| compound | symmetry | system | functional | result | expt. |
|---|---|---|---|---|---|
| tetragonal CoW₂Ge₃Si₃ | #107 | - | MS2 | electronic density of states near the Fermi level (within about 0.2 eV) 0.184 states/eV per atom | - |
| rhombohedral SmLa | #166 | - | RPBE | electronic density of states near the Fermi level (within about 0.2 eV) 4.250 states/eV per atom; spin polarization ratio near the Fermi energy 65.18 %; maximum local spin moment 5.792 Bohr magnetons | - |
| bcc Fe | Im-3m | - | r²SCAN | electronic density of states near the Fermi level (within about 0.2 eV) 0.752 states/eV per atom; mean Fermi speed 4.432 10⁵ m/s; spin polarization ratio near the Fermi energy -67.53 %; maximum local spin moment 2.715 Bohr magnetons | ordered moment = 2.18 μB (for Fe, net of 3d and 4s parts, neutron diffraction) |
| trigonal MoHfP₂ | #164 | [11-20] axis strained uniaxially by +1.2% | r²SCAN | electronic density of states near the Fermi level (within about 0.2 eV) 0.399 states/eV per atom | - |